DFT results

PBE predicts that Cs2CdSn3Se8 in P212121 has a ΔE_f of -0.68 eV/atom.

PBE predicts that Zr₅Ge₃ in #193 has an average volume per atom of 20.0 Å3/atom.

PBE0 gives holmium orthoferrite in #62 a high-frequency dielectric constant ε_∞ of 4.93.

r²SCAN+rVV10, Reuss's bound at 300 K gives zinc-blende CdTe in F-43m a K_0 of 42 GPa. Experimentally, CdTe (F-43m) has a bulk modulus of 42.4 GPa (zincblende).